Calculated properties

hydroxylated wurtzite ZnO(10-10) bearing terminal OH, bridging OH and H2O at 3.0, 3.0 and 3.0 per nm² respectively, S atom (in C2H5S; bonded to C, and to Zn of the surface; accepting 2 H bonds from O) of reacted EtSH (split into C2H5S (on Zn) and H2O (with OH from the slab, with no bond to the surface)), adsorbed at a surface density of 0.75 × 10¹⁴ per cm² by r2SCAN+rVV10 (remark: other products may be lower) → S–C bond length 1.83 Å, adsorbate–surface S–Zn bond length 2.28 Å, d_min(H···A) for H-bonds accepted from O 2.18 Å, z coordinate relative to the highest non-hydrogen atom of the slab without adsorbate 0.7 Å